crystal & space group & system & method & density of states N(E) averaged over approximately E$_{F}$ ± 0.2 eV [states/eV per atom] \\
\hline
In2B2As3Sb & Fmm2 & at 2 GPa & PBEsol+D3(BJ) & 0.081 \\